DFT results

Crystal, Symmetry, Case, Method, "Refractive index at 589 nm, if that lies below the direct gap", "Birefringence at 589 nm, if that lies below the direct gap"
Ge1 Li2 Mg1 O4, "Pmn2_1, orthorhombic", "gap: HSE06, wavelength: 589, thickness: 500", "r2SCAN with independent particles and HSE06's gap, at 589 nm", 1.67, 0.007
Al1 Be3 Ga7 I16, "P1, triclinic", "gap: HSE06, wavelength: 589, thickness: 500", "r2SCAN+rVV10 with independent particles and HSE06's gap, at 589 nm", 2.49, 0.053